First-principles data

Task: estimate the PBEsol result for Si: silicon with 2 Cu and 1 H added, and 1 Si removed, in charge state +1, structure 1900c3.
Answer: energy change from the start -1.48 eV